With r²SCAN, we obtain for Na4AuSn (Fmmm, no. 69) a Vzz at the Au nucleus of -36.5 ×10²¹ V/m², an asymmetry parameter of the electric field gradient at Au of 0.13, an absolute value of eQV_zz/h at the gold nucleus of 483 MHz and a frequency of the uppermost Au NQR line of 242 MHz.